Calculated properties

- CoNiF4 in Cmmm, no. 65: MACE-MPA-0 (machine-learned potential) G_Hill 40.29 GPa, Young's modulus (Voigt–Reuss–Hill average) 105.9 GPa
- YSc2InN4 in P1, no. 1: PET-OMat-S (machine-learned potential) G_Hill 110.8 GPa, Young's modulus (Voigt–Reuss–Hill average) 272.4 GPa, Poisson's ratio (Voigt–Reuss–Hill average) 0.230, aggregate compressional wave velocity VP 7.443 km/s, polycrystalline transverse sound velocity 4.410 km/s, elastic Debye temperature θD 622.6 K